Computed values

Compound & System & Functional & Remark & Result \\
\hline
the reaction SiHN(C(CH3)(NCH3))(CH3)* → SiN(C(CH3)(NCH3))(CH3)* + H* on Si-terminated IrSi(011) (axes b < a < c) & - & harmonic transition-state theory on optB88-vdW//rev-vdW-DF2 & the same calculation in rev-vdW-DF2 missed its lab check on barriers & log10(k$_{f}$/s⁻¹) at 200 °C 6.1; log10(k$_{f}$/s⁻¹) at 300 °C 7.3; log10(k$_{f}$/s⁻¹) at 400 °C 8.2; log10(k$_{rev}$/s⁻¹) at 300 °C, per site at unit coverages 7.0 \\
reaction CH$_{2}$CCH* + O* → CH$_{2}$CC* + OH* on the Mo(111) surface & - & harmonic transition-state theory on RPBE//rev-vdW-DF2 & - & lg(k$_{f}$/s⁻¹) at 200 °C, site-normalised, unit coverages 1.0; lg(k$_{f}$/s⁻¹) at 300 °C, site-normalised, unit coverages 3.1; lg(k$_{f}$/s⁻¹) at 400 °C, site-normalised, unit coverages 4.6; log10(k$_{rev}$/s⁻¹) at 300 °C, per site at unit coverages 3.0 \\
reaction Ru(Me-amd)2(CO)2* + O* → Ru(Me-amd)2(CO)* + CO2* on Ru(10-15) & Me-amd: N,N'-dimethylacetamidinate & harmonic transition-state theory on r²SCAN+rVV10//rev-vdW-DF2 & the same calculation in rev-vdW-DF2 missed its lab check on barriers; only an estimate, as no saddle converged & lg(k$_{f}$/s⁻¹) at 200 °C, site-normalised, unit coverages -9.5; lg(k$_{f}$/s⁻¹) at 300 °C, site-normalised, unit coverages -5.3; lg(k$_{f}$/s⁻¹) at 400 °C, site-normalised, unit coverages -2.4; log10(k$_{rev}$/s⁻¹) at 300 °C, per site at unit coverages -7.6 \\
the reaction Si2Cl6* → 2 SiCl3* on Si-terminated TaSi2(10-12) & - & harmonic transition-state theory on r²SCAN+rVV10//rev-vdW-DF2 & the same calculation in rev-vdW-DF2 missed its lab check on barriers; a lower path, on which other bonds change too, may exist; DFT didn't follow the whole path & log10(k$_{f}$/s⁻¹) at 200 °C 3.0; log10(k$_{f}$/s⁻¹) at 300 °C 4.7; log10(k$_{f}$/s⁻¹) at 400 °C 5.9; log10(k$_{rev}$/s⁻¹) at 300 °C, per site at unit coverages -6.6; log10 of the reaction probability per incident gas molecule at 300 °C -8.0 \\